{"compound": "PdNiF6", "space_group": "R-3", "system": "spins parallel", "lab value": "PdNiF6 (LiSbF6 type, R-3): saturation moment per atom 0.177 μB (4.2 K, magnetization vs 1/H)", "method": "HSE06", "total magnetic moment per atom [μB per atom]": 0.25}
{"compound": "triclinic Al2Li2S3Se", "space_group": "P1, No. 1", "system": "P1 ordering, 58% unlike pairs", "method": "PBEsol", "remark": "doubtful: it relaxed to a cell whose proportions differ from the given one's by over 8%", "hole eff. mass (directional harmonic avg.) [m₀]": 0.895, "energy difference ΔE with respect to the C2 ordered configuration [meV per atom]": 76.49}
{"compound": "rhombohedral CN2Zn", "space_group": "R-3m, No. 166", "method": "PET-OMAD-S (machine-learned potential)", "remark": "without LO-TO splitting", "maximum zone-center phonon frequency (no LO-TO splitting) [1/cm]": 2056}
{"compound": "tetragonal Ag4HfSc3", "space_group": "P4/mmm, No. 123", "method": "r2SCAN+SOC", "electronic density of states near the Fermi level (within about 0.4 eV) [states/eV per atom]": 0.931}